Simulation summary

- Mn3Pd2Au4 (space group P-1): r2SCAN 3d-projected local density of states at the Fermi level per eV per manganese atom 0.24, 4d-projected local density of states at the Fermi level per eV per palladium atom 0.17, 5d-projected local density of states at the Fermi level per eV per gold atom 0.058
- NiCo3 (space group Pm-3m, No. 221): r2SCAN 3d-projected local density of states at the Fermi level per eV per cobalt atom 0.65, 3d-projected local density of states at the Fermi level per eV per nickel atom 0.60
- Ni2Ba2Ge2N (space group C2/m, No. 12): r2SCAN 5d-projected local density of states at the Fermi level per eV per barium atom 0.31, 3d-projected local density of states at the Fermi level per eV per nickel atom 0.45, 4s-projected local density of states at the Fermi level per eV per germanium atom 0.020, 4p-projected local density of states at the Fermi level per eV per germanium atom 0.38, 2p-projected local density of states at the Fermi level per eV per nitrogen atom 0.29
- Ir5Mn2SiB2 (space group P4/mbm, No. 127): r2SCAN 3d-projected local density of states at the Fermi level per eV per manganese atom 0.12, 5d-projected local density of states at the Fermi level per eV per iridium atom 0.17, 3p-projected local density of states at the Fermi level per eV per silicon atom 0.047, 2p-projected local density of states at the Fermi level per eV per boron atom 0.071
- Ni3Nb2Si Laves phase: r2SCAN 4d-projected local density of states at the Fermi level per eV per niobium atom 0.82, 3d-projected local density of states at the Fermi level per eV per nickel atom 0.41, 3p-projected local density of states at the Fermi level per eV per silicon atom 0.19
- CoV2B2 (space group P4/mbm, No. 127): r2SCAN 3d-projected local density of states at the Fermi level per eV per vanadium atom 0.68, 3d-projected local density of states at the Fermi level per eV per cobalt atom 0.27, 2p-projected local density of states at the Fermi level per eV per boron atom 0.065
- VLaOTe2 (space group C2/m, No. 12): r2SCAN 5d-projected local density of states at the Fermi level per eV per lanthanum atom 0.063, 4f-projected local density of states at the Fermi level per eV per lanthanum atom 0.038, 3d-projected local density of states at the Fermi level per eV per vanadium atom 1.30, 2p-projected local density of states at the Fermi level per eV per oxygen atom 0.10, 5s-projected local density of states at the Fermi level per eV per tellurium atom 0.004, 5p-projected local density of states at the Fermi level per eV per tellurium atom 0.18
- Ga3Ir4NiLa2 (space group P-4m2, No. 115): r2SCAN 5d-projected local density of states at the Fermi level per eV per lanthanum atom 0.47, 4f-projected local density of states at the Fermi level per eV per lanthanum atom 0.059, 3d-projected local density of states at the Fermi level per eV per nickel atom 0.99, 5d-projected local density of states at the Fermi level per eV per iridium atom 0.44, 4s-projected local density of states at the Fermi level per eV per gallium atom 0.065, 4p-projected local density of states at the Fermi level per eV per gallium atom 0.37
- AgLa4GeO (space group Cmcm, No. 63): r2SCAN 5d-projected local density of states at the Fermi level per eV per lanthanum atom 0.84, 4f-projected local density of states at the Fermi level per eV per lanthanum atom 0.10, 4d-projected local density of states at the Fermi level per eV per silver atom 0.048, 4s-projected local density of states at the Fermi level per eV per germanium atom 0.009, 4p-projected local density of states at the Fermi level per eV per germanium atom 0.15, 2p-projected local density of states at the Fermi level per eV per oxygen atom 0.021
- Bi2Au (space group Pa-3, No. 205): r2SCAN+rVV10 5d-projected local density of states at the Fermi level per eV per gold atom 0.13, 6s-projected local density of states at the Fermi level per eV per bismuth atom 0.038, 6p-projected local density of states at the Fermi level per eV per bismuth atom 0.54
- Zn3Pd4La2Ge (space group P-4m2, No. 115): r2SCAN 5d-projected local density of states at the Fermi level per eV per lanthanum atom 0.95, 4f-projected local density of states at the Fermi level per eV per lanthanum atom 0.092, 4d-projected local density of states at the Fermi level per eV per palladium atom 0.17, 3d-projected local density of states at the Fermi level per eV per zinc atom 0.008, 4s-projected local density of states at the Fermi level per eV per germanium atom 0.014, 4p-projected local density of states at the Fermi level per eV per germanium atom 0.51
- GaAu4Ba (space group C2/m, No. 12): r2SCAN 5d-projected local density of states at the Fermi level per eV per barium atom 0.43, 5d-projected local density of states at the Fermi level per eV per gold atom 0.071, 4s-projected local density of states at the Fermi level per eV per gallium atom 0.098, 4p-projected local density of states at the Fermi level per eV per gallium atom 0.46
- La6Sb2Te3S (space group C2/m, No. 12): r2SCAN+rVV10 5d-projected local density of states at the Fermi level per eV per lanthanum atom 0.53, 4f-projected local density of states at the Fermi level per eV per lanthanum atom 0.11, 5s-projected local density of states at the Fermi level per eV per antimony atom 0.002, 5p-projected local density of states at the Fermi level per eV per antimony atom 0.056, 5s-projected local density of states at the Fermi level per eV per tellurium atom 0.002, 5p-projected local density of states at the Fermi level per eV per tellurium atom 0.053
- GaRhRuTi (space group F-43m, No. 216): r2SCAN 3d-projected local density of states at the Fermi level per eV per titanium atom 0.041, 4d-projected local density of states at the Fermi level per eV per ruthenium atom 0.11, 4d-projected local density of states at the Fermi level per eV per rhodium atom 0.092, 4s-projected local density of states at the Fermi level per eV per gallium atom 0.00, 4p-projected local density of states at the Fermi level per eV per gallium atom 0.009
- AlAu8 (space group I4/mmm, No. 139): r2SCAN 5d-projected local density of states at the Fermi level per eV per gold atom 0.094, 3p-projected local density of states at the Fermi level per eV per aluminum atom 0.46
- TlPdGd (space group P-62m, No. 189): r2SCAN 5d-projected local density of states at the Fermi level per eV per gadolinium atom 0.67, 4f-projected local density of states at the Fermi level per eV per gadolinium atom 0.065, 4d-projected local density of states at the Fermi level per eV per palladium atom 0.14, 6s-projected local density of states at the Fermi level per eV per thallium atom 0.025, 6p-projected local density of states at the Fermi level per eV per thallium atom 0.58
- GaMoTaC (space group P-3m1, No. 164): r2SCAN 5d-projected local density of states at the Fermi level per eV per tantalum atom 0.62, 4d-projected local density of states at the Fermi level per eV per molybdenum atom 0.72, 4s-projected local density of states at the Fermi level per eV per gallium atom 0.072, 4p-projected local density of states at the Fermi level per eV per gallium atom 0.15, 2p-projected local density of states at the Fermi level per eV per carbon atom 0.11
- Ti2Pd3Sb (space group C2/m): r2SCAN 3d-projected local density of states at the Fermi level per eV per titanium atom 1.37, 4d-projected local density of states at the Fermi level per eV per palladium atom 0.33, 5s-projected local density of states at the Fermi level per eV per antimony atom 0.068, 5p-projected local density of states at the Fermi level per eV per antimony atom 0.13
- CrMo3V6 (space group P21/m, No. 11): r2SCAN 3d-projected local density of states at the Fermi level per eV per vanadium atom 0.90, 4d-projected local density of states at the Fermi level per eV per molybdenum atom 0.45, 3d-projected local density of states at the Fermi level per eV per chromium atom 0.84
- Al3CoZr2 (space group R-3m, No. 166): r2SCAN 4d-projected local density of states at the Fermi level per eV per zirconium atom 0.97, 3d-projected local density of states at the Fermi level per eV per cobalt atom 0.56, 3p-projected local density of states at the Fermi level per eV per aluminum atom 0.16
- NbSeS (space group P-3m1, No. 164): r2SCAN+rVV10 4d-projected local density of states at the Fermi level per eV per niobium atom 0.87, 4p-projected local density of states at the Fermi level per eV per selenium atom 0.088, 3p-projected local density of states at the Fermi level per eV per sulfur atom 0.14
- La4MgZn3 (space group Pmmm): r2SCAN 5d-projected local density of states at the Fermi level per eV per lanthanum atom 1.56, 4f-projected local density of states at the Fermi level per eV per lanthanum atom 0.14, 3d-projected local density of states at the Fermi level per eV per zinc atom 0.020
- Sb2Se (space group P2/m, No. 10): r2SCAN+rVV10 5s-projected local density of states at the Fermi level per eV per antimony atom 0.048, 5p-projected local density of states at the Fermi level per eV per antimony atom 0.36, 4p-projected local density of states at the Fermi level per eV per selenium atom 0.20
- TiV2 (space group P63/mmc): r2SCAN 3d-projected local density of states at the Fermi level per eV per titanium atom 1.34, 3d-projected local density of states at the Fermi level per eV per vanadium atom 1.17
- Zr4HfGe4 (space group P41212, No. 92): r2SCAN 5d-projected local density of states at the Fermi level per eV per hafnium atom 0.85, 4d-projected local density of states at the Fermi level per eV per zirconium atom 0.93, 4s-projected local density of states at the Fermi level per eV per germanium atom 0.008, 4p-projected local density of states at the Fermi level per eV per germanium atom 0.12
- Pd2La3Si2N3 (space group I4/mmm, No. 139): r2SCAN 5d-projected local density of states at the Fermi level per eV per lanthanum atom 0.46, 4f-projected local density of states at the Fermi level per eV per lanthanum atom 0.084, 4d-projected local density of states at the Fermi level per eV per palladium atom 0.43, 3p-projected local density of states at the Fermi level per eV per silicon atom 0.39, 2p-projected local density of states at the Fermi level per eV per nitrogen atom 0.099
- La3AsTe2 (space group C2/m, No. 12): r2SCAN+rVV10 5d-projected local density of states at the Fermi level per eV per lanthanum atom 0.73, 4f-projected local density of states at the Fermi level per eV per lanthanum atom 0.12, 4s-projected local density of states at the Fermi level per eV per arsenic atom 0.003, 4p-projected local density of states at the Fermi level per eV per arsenic atom 0.054, 5s-projected local density of states at the Fermi level per eV per tellurium atom 0.003, 5p-projected local density of states at the Fermi level per eV per tellurium atom 0.065
- GaAg2Sc (space group P63/mmc, No. 194): r2SCAN 3d-projected local density of states at the Fermi level per eV per scandium atom 1.26, 4d-projected local density of states at the Fermi level per eV per silver atom 0.086, 4s-projected local density of states at the Fermi level per eV per gallium atom 0.023, 4p-projected local density of states at the Fermi level per eV per gallium atom 0.59
- Li2CeFeH8 (space group P2/m): r2SCAN 5d-projected local density of states at the Fermi level per eV per cerium atom 0.042, 4f-projected local density of states at the Fermi level per eV per cerium atom 1.64, 3d-projected local density of states at the Fermi level per eV per iron atom 0.22, 1s-projected local density of states at the Fermi level per eV per hydrogen atom 0.002
- V3CrRh (space group C2/m): r2SCAN 3d-projected local density of states at the Fermi level per eV per vanadium atom 0.85, 3d-projected local density of states at the Fermi level per eV per chromium atom 0.62, 4d-projected local density of states at the Fermi level per eV per rhodium atom 0.55
- Ga4NbMg2 (space group I4/mmm, No. 139): r2SCAN 4d-projected local density of states at the Fermi level per eV per niobium atom 0.80, 4s-projected local density of states at the Fermi level per eV per gallium atom 0.049, 4p-projected local density of states at the Fermi level per eV per gallium atom 0.35
- GaCuPdLa (space group R3m, No. 160): r2SCAN 5d-projected local density of states at the Fermi level per eV per lanthanum atom 0.88, 4f-projected local density of states at the Fermi level per eV per lanthanum atom 0.096, 4d-projected local density of states at the Fermi level per eV per palladium atom 0.26, 3d-projected local density of states at the Fermi level per eV per copper atom 0.15, 4s-projected local density of states at the Fermi level per eV per gallium atom 0.034, 4p-projected local density of states at the Fermi level per eV per gallium atom 0.80